Compound & Symmetry & Case & Functional & Remark & Result \\
\hline
neutral aqueous hydrolysis of TaO(OH)2–OTaO(OH)2 (a cluster mimicking Ta2O5) at the Ta–O bond & - & microsolvated by 4 additional waters, hydrolysis in pure water & PBE0-D3(BJ)/SMD//B3LYP-D4 & this method missed its lab check; the change with temperature is unreliable; the metal has fewer neighbors than in many solids, so may react far more easily than its film; the metal may hold too few waters; ωB97M-V's barriers on metals are below measured ones; forms with a further bridge, which can be much lower, were left out & base-10 logarithm of the per-bond Eyring rate (s⁻¹) in neat water at 80 °C 3.7; base-10 logarithm of the per-bond Eyring rate (s⁻¹) in neat water at 160 °C 5.3 \\
surface reaction CH3OH_ads → CH3O_ads + H_ads on Mo(110) with 2.9 × 10¹⁴ cm⁻² of preadsorbed (CH3)3CN & - & slab area 1.75 × 10⁻¹⁴ cm² per cell & harmonic transition-state theory on rev-vdW-DF2 & this method missed its lab check on clean surfaces' barriers & log10 of the forward rate constant in s⁻¹ at 200 °C 12.0; log10 of the forward rate constant in s⁻¹ at 300 °C 12.2; log10 of the forward rate constant in s⁻¹ at 400 °C 12.3; log10(k_rev/s⁻¹) at 300 °C, per site at unit coverages -2.8 \\
OH-terminated α-cristobalite SiO2(101) with 4.9 single Si-OH groups per nm² & - & band of the symmetric Si-Cl stretch of Cl bonded to Si (one mode per cell) at the reacting site after the step O-SiMe3* + SiCl4 → O-SiCl3* + SiMe3Cl (earlier: SiMe3(NMe2) binds at O-H and loses NMe2 as HNMe2), computational cell 1.6 nm² in area & HSE06-D3(BJ) & not checked against measurements; the product may have lower forms; less sure, as it couples to atoms that were held & surface-normal component of the infrared intensity per cell 32 km/mol \\
loss of one Br atom from adsorbed SiBrCH3 to the surface, forming SiCH3* and Br*, on Si-terminated Mo5Si3(110) & - & - & r2SCAN+rVV10//rev-vdW-DF2 & not checked against measurements & reaction energy at infinite separation of the adsorbed species -0.57 eV \\
a (111) superlattice of rock-salt MgO and ZnO & - & 1 and 1 cation planes in turn, stress-free, space group R-3m & HSE06 on r2SCAN+rVV10 geometries & not checked against measurements & theoretical bandgap 4.54 eV \\
hexagonal La2O3 & P-3m1 & tin incorporated on the lanthanum sublattice, charge -2, spin 1/2, about C1 symmetry, nucleus: La with 7 O at 2.34 to 3.05 Å, 3.67 Å from the atom with the most spin & DD-PBE0 on HSE06 geometries & this charge is never the stable one & atomic spin population (Voronoi partitioning) 0.048 electrons \\
hydroxylated monoclinic HfO2 (-111) facet with 2.3 terminal OH and 2.3 μ-OH groups per nm² & - & Cl atom (in Cl4W; bonded to W, and to Hf of the surface; Cl-W 2.64 Å, Cl-surface Hf 2.59 Å) of the adsorbed product of the step O-H* + WCl5 → O-WCl4* + HCl, surface coverage 0.76 nm⁻² & r2SCAN+rVV10 & the product may have lower forms & z coordinate relative to the highest non-hydrogen atom of the slab without adsorbate 1.1 Å \\
single F atom adsorbed on clean MgO(100) & - & - & r2SCAN+rVV10 & - & dTS(ad–Mg), shortest, lowest-barrier hop 1.99 Å; transition-state height above the clean surface's topmost atom, for the lowest-barrier hop 1.63 Å; Bader charge at the saddle point of the lowest-barrier hop -0.69 e; abs(μ_spin) on the adatom (Hirshfeld, easiest-hop saddle) 0.29 Bohr magnetons \\